amorphous 71.8TiO$_{2}$-28.2Nb$_{2}$O$_{5}$ (mol%) by r2SCAN+rVV10 (remark: a learned potential made the glass) -> mass density (ρ) 4.153 g/cm3, E-modulus 89.5 GPa, average cation coordination number 5.58, mean bond length ⟨d⟩ 1.941 Å, formation energy relative to the pure elements -3.07 eV/atom